| compound | space group | functional | result |
|---|---|---|---|
| Al12Si | Im-3 | r2SCAN | mean Bader basin volume (Al) 15.9 Å³; mean Bader basin volume (Si) 25.0 Å³ |
| AcCoSeO6 | P312 | r2SCAN+U | volume 13 Å³/atom |
| Cs8Br3Cl4F | C2/m | HSE06 | calculated band gap with spin-orbit coupling 5.72 eV |
| Zr6PtBi2 | P-62m | r2SCAN | unscreened plasma energy of free electrons 3.17 eV; least unscreened plasma energy over polarisations 1.76 eV; lowest plasmon 16.63 eV; sunlight absorbed by an opaque piece 44 %; daylight through a 10 nm film 24 %; width of hyperbolic range 0.00 eV |